Computed values

According to r²SCAN+rVV10, Co2 Ge1 Si1 Ta2 (Pm) has a DOS near EF (about ±0.2 eV) of 0.678 states/eV per atom. According to HSE06+D3, C₂H₁₂Ga₂N₂ (P2₁/c) has a lattice parameter a of 4.987 Å, a unit-cell edge length b of 7.212 Å, a cell parameter along the c axis of 10.78 Å, a ρ of 1.944 g/cm^3, an average nearest-neighbor distance of 1.229 Å and an angle β between the conventional lattice vectors a and c of 116.3 deg. At the PET-OMat-S (machine-learned potential) level, Cu2 K1 Na1 S2 (Pmma) (Cm configuration, 57% heteroatomic pairs) shows a ΔEf of -0.67 eV atom⁻¹. According to optB86b-vdW, Al2PAs (P-4m2) (remark: doubtful: it includes the strain energy of another functional's geometry) has an energy relative to the I-42d ordering of 4.104 meV atom⁻¹. At the DFT (PBEsol) level, Mo4 Si3 W1 (I4/mcm) (under +2.25% shear between [100] and [001]) shows a DOS near EF (about ±0.4 eV) of 0.658 states/eV per atom, an energy relative to the unstrained structure of 2.443 meV atom⁻¹ and a shearing stress (τ) of 2.472 GPa. According to OFR2, Si1 V1 (Fm-3m) has a DOS near EF (about ±0.2 eV) of 0.955 states/eV per atom, an average Fermi velocity of 3.770 10⁵ m/s and an E − E(P213) of 460.3 meV atom⁻¹. According to WC, Cr1 Ru3 (Pm-3m) (keeping the CrCo₃ lattice) has a total magnetic moment per atom of 0.00 μB/atom. According to PET-MAD-S 1.6 (machine-learned potential), Nb8 Ru1 (I4/mmm) (uniaxially strained by +0.5% along [100]) has an average volume per atom of 17.6 Å3/atom.